First-principles data

| crystal | space group | case | functional | remark | result |
|---|---|---|---|---|---|
| NiAl | Pm-3m | Cd on Al's site | r²SCAN | not checked against measurements | heat of solution of cadmium (references: bulk Cd and bulk Al) 1.88 eV |
| aqueous-phase oxidation of SiH2(SiH3)-SiH3 (a model cluster for silicon) by HO2⁻ at the Si-Si bond | - | 1 explicit waters beyond the reactants, c(etchant) = 1 mol/L, multistep oxidation | PBE0-D3(BJ)/SMD//B3LYP-D4 | this method missed its lab check; with so few waters the separated reactants lie too high, so the etchant seems too reactive | Gibbs free energy of the reactant complex relative to the separated reactants at 25 °C 28.5 kJ/mol; Gibbs free energy of the first transition state (Si-O bond formation) relative to the separated reactants at 25 °C 30.6 kJ/mol; ΔG (separated reactants → intermediate, bond uncleaved, T = 25 °C) 10.4 kJ/mol; ΔG(TS2) vs. separated reactants (Si–O forming, Si–Si and O–O breaking, 25 °C) 28.7 kJ/mol; ΔG(separated reactants → product complex) at 25 °C -477.0 kJ/mol |
| Cl-modified Al(111) (1.2 Cl nm⁻² added to the bare surface) | - | recoil ejection of Cl from the surface, 4.799 eV primary knock-on atom Cl in the topmost position, 1 Cl–Al bond to the slab, directed along the normal toward vacuum, 0.83 nm² cell, 0 K, one simulation | r²SCAN molecular dynamics | the fragment may still share charge with the slab where its flight was stopped | Cl kinetic energy perpendicular to the surface at 10.26 fs 4.12 eV; Cl kinetic energy perpendicular to the surface at 22.32 fs 3.14 eV; Cl kinetic energy perpendicular to the surface at 36.21 fs 2.36 eV; Cl kinetic energy perpendicular to the surface at 49.36 fs 1.88 eV; Cl kinetic energy perpendicular to the surface at 67.1 fs 1.51 eV; Cl kinetic energy perpendicular to the surface at 83.32 fs 1.30 eV |
| H at the Σ11 (113)[1-10] symmetric tilt grain boundary in fcc Au | - | one solute atom per 0.71 nm² | RPBE | only its sign in r2SCAN was checked against measurements | change in ideal work of separation per segregant atom, Rice-Wang thermodynamic model, segregant remaining at its as-fractured site (negative if embrittling) -0.42 eV |
| N_O defect near the interface between amorphous HfO2 and the amorphous InGa3Zn2O8 beneath it | - | 1.5 Å from interface 1 in a-InGa3Zn2O8, coordinated by 2 Ga and 1 Hf | TASK | one site in one model; shallow levels aren't counted; includes a wider rearrangement of the stack; a more oxidized form may be more stable; its depth differs with its charge | equilibrium charge state for EF = E_VBM of a-InGa3Zn2O8 5 e; most stable charge state when EF lies at the CBM of a-InGa3Zn2O8 -1 e |
| an SnS-type monolayer of SiSe | - | in a form with the polar displacement turned along the zigzag axis, on the polar form's lattice | r²SCAN | not checked against measurements; the gap closes away from the polar form, so it's sensitive to the k-mesh; the gap closes, so it's sensitive to the k-mesh | energy measured from that of the polar phase 1217.06 meV per 4-atom cell |
| freestanding HfO2 membrane with (100) faces and 6 cation layers, derived from the antipolar orthorhombic Pbca polymorph | - | hkl in the 10.0 × 5.2 × 5.0 Å cell setting, 4 H2O/26 Å² adsorbed on each face | PBEsol on r²SCAN+rVV10 geometries | the same calculation in r2SCAN+rVV10 missed its lab check; the bare film is only metastable | [E(slab + n H2O) − E(bare slab) − n E(H2O)]/n -1.236 eV |
| tetragonal P4mm PbTiO3 (001) grown on a SrO-terminated SrRuO3(001) bottom electrode and capped with an Al(001) top electrode, in short circuit | - | 17 cation planes thick, ending in TiO2, cubic perovskite SrRuO3 and fcc Al strained to fit the film, abrupt single-domain model, polarized away from the top interface, reached by spontaneous reversal from the opposite polarity, planes counted from the interface that the polarization points away from | r²SCAN+rVV10 | not checked against measurements; an electrode reconstructed | LDOS at EF (cation plane 1) 0.44 per eV per cation; LDOS at EF (cation plane 2) 0.0080 per eV per cation; LDOS at EF (cation plane 3) 0.39 per eV per cation; LDOS at EF (cation plane 4) 0.0035 per eV per cation; LDOS at EF (cation plane 5) 0.30 per eV per cation; LDOS at EF (cation plane 6) 0.0027 per eV per cation |
| the reaction Al(C2H5)3* → Al(C2H5)2* + C2H5* on Al-terminated Al3Ta(110) precovered with 5.7 Br per nm² | - | 1.4 nm² cell | optB88-vdW//rev-vdW-DF2 | the same calculation in rev-vdW-DF2 missed its lab check on clean surfaces' barriers; the barrier may be far too high, as the path may not begin at the reactant's lowest pose; the layer rearranges into a higher form than its reference, and a lower one may exist; any barrier to entering the layer is left out; only an estimate, as no saddle converged | ETS relative to the gas-phase reactant -0.98 eV |
| F interstitial in amorphous InGaZnO4 (cooling rate 270 K/ps) | - | site where it relaxes to a fluoride ion in the -1 charge state, F coordinated to Ga (1.97 Å) and In (2.18 Å), Fermi level at the CBM, relative to ½F2 | HISS | a learned potential made the glass; not checked against measurements; one site in one model | charged-state formation energy (q = -1) -3.93 eV |
| amorphous InGaZnO_x (In/Ga/Zn molar ratio 1/4/1) | - | O atom (bonded to 3 In and 1 Ga; 2.68 Å from the defect) at an O vacancy (charge 0; the missing O was bonded to 3 In and 1 Ga; nearest metals Ga at 1.6 Å, In at 1.8 Å, In at 2.6 Å, In at 2.7 Å and Ga at 3.2 Å) | r²SCAN | not checked against measurements; a learned potential made the glass; with the core hole its sign may differ | initial-state chemical shift of the O 1s binding energy from its mean in the defect-free film 1.00 eV; initial-state O 1s core-level shift (CLS) from the same atom's binding energy in the pristine structure 0.25 eV |
| RuCl4 adsorbed on the Al-terminated RuAl(100) surface pre-covered by 5.6 Cl nm⁻² | - | 1.07 nm² surface supercell | r²SCAN+rVV10//rev-vdW-DF2 | the same calculation in rev-vdW-DF2 missed its lab check on clean surfaces; the search may have missed a lower arrangement of the layer; may be bound too weakly, as this method favours another spin | adsorption energy, with more negative values meaning stronger binding -5.19 eV; adsorption energy difference from the bare surface (positive if weaker) 1.86 eV |
| cubic O3Y2 | - | Mn(i) center | HSE06 | a lower state may be missing; this method missed its lab check on levels | ZPL of the conduction-band-to-defect transition (initial charge state +3) 3.90 eV; reorganization energy for electron capture by the q = +3 defect 1.92 eV; emission peak energy for radiative electron capture in charge state +3 1.98 eV; 300 K emission peak width (FWHM) for capture of a CBM electron by the +3 charge state 0.88 eV |
| the reaction Pt(Cp)* → Pt* + (Cp)* on Pt(111) | - | - | harmonic transition-state theory on rev-vdW-DF2 | this method missed its lab check on barriers | base-10 logarithm of the forward reaction rate constant in s⁻¹ at 200 °C 6.5; base-10 logarithm of the forward reaction rate constant in s⁻¹ at 300 °C 7.3; base-10 logarithm of the forward reaction rate constant in s⁻¹ at 400 °C 7.8; lg(k_rev/s⁻¹) at 300 °C, site-normalised, unit coverages 9.1 |
| orthorhombic Si2Ti | #63 | P(i) center, lowest-energy site, kick-out configuration with P on the Si site, P coordinated by 2 Si and 6 Ti, host Si displaced from lattice sites, P referenced to P2 gas | r²SCAN | not checked against measurements; the lowest interstitial has a host atom off its site, which may take a high barrier to reach; in the undisturbed crystal it would dissolve less, bind to vacancies more strongly and perhaps move faster | E_sol (no ZPE) 3.49 eV; heat of solution with zero-point correction 3.52 eV |
| tetragonal Al3Nb | #139 | Ti(Al) center, energetically preferred site among the inequivalent ones | optB86b-vdW on r²SCAN geometries | not checked against measurements | heat of solution of titanium (references: bulk Ti and bulk Al) 0.50 eV |